Computed values

Crystal	Space group	Case	Theory	Remark	Result	experimental value
PtRu6	C2/m	-	DFT (PBEsol)	-	bulk modulus B_0 335 GPa	-
Zn3Cd3S4Se2	Cm	-	evGW@r2SCAN	-	computed band-gap energy 2.3 eV	-
SnCd2SiAs4	I-4	-	mBEEF	-	effective mass of electrons 0.04 mₑ	-
Zn2Hg2S3Te	P3m1	(11-20)-oriented surface, 4.0 Å slab	hybrid DFT (HSE06)	doubtful: it includes the strain energy of another functional's geometry	surface energy per unit area 0.1 J m⁻²	-
Al5Ti2Zr	C2/m	-	HSE12	-	near-Fermi-level density of states (DOS, window half-width ≈ 0.4 eV) 0.336 states/eV per atom	-
Ni2VSi3	P-4m2	Nb incorporated on the vanadium sublattice, site fraction 1/4	DFT (PBEsol)	-	near-Fermi-level density of states (DOS, window half-width ≈ 0.4 eV) 0.605 states/eV per atom	-
CdP2	Pna21	Zn substituting for P (site 2 of 2), 1 in 16	r2SCAN-L	-	computed maximum bandgap in the neighbourhood of the Fermi energy 0.654 eV; computed E_gap (HOMO-LUMO) 0.000 eV	undoped CdP2 (phase not stated): band gap 1.93 eV (approximate)
Po3Bi2	R-3m	2D sheet, 1 monolayer	TASK	-	VBM depth below vacuum 5.0 eV	-
ReNaF6	Fm-3m	(110)-oriented surface, 8.9 Å slab	DFT (PBEsol)	-	electron work function 5.5 eV	-
ScRhPtZn	F-43m	-	DFT (PBEsol)	-	near-Fermi-level density of states (DOS, window half-width ≈ 0.2 eV) 0.457 states/eV per atom; mean carrier speed at the Fermi energy 3.740 10⁵ m/s	-
CdPdLa	P31m	neutral Pd self-interstitial, 27-site supercell	r2SCAN+SOC	-	near-Fermi-level density of states (DOS, window half-width ≈ 0.4 eV) 0.632 states/eV per atom	-
Sc8AsP3Sb4	I4/mmm	-	DFT (PBEsol)	-	enthalpy of formation -1.1 eV/atom	-
Pb2Cd2S3Te	Cm	(010) surface, 4.1 Å film	DFT (PBEsol)	-	electron affinity χ 3.0 eV	-
V3ScLuO8	Cm	-	DFT (r2SCAN)	-	enthalpy of formation -3.2 eV/atom	-
Al4GaInP6	P1	-	DFT (PBEsol)	-	empirical Vickers hardness estimate 6.670 GPa; polycrystalline longitudinal sound velocity 6.727 km s⁻¹; polycrystalline transverse sound velocity 3.756 km s⁻¹; Debye temperature from elastic constants 450.2 K	-
AlPd8Fe2	C2/m	(001)-oriented surface, 5.8 Å slab	DFT (r2SCAN)	-	near-Fermi-level density of states (DOS, window half-width ≈ 0.2 eV) 0.624 states/eV per atom; spin polarisation of the electronic states near the Fermi level -43.07 %; highest spin magnetic moment among all atomic sites 3.617 μ_B	-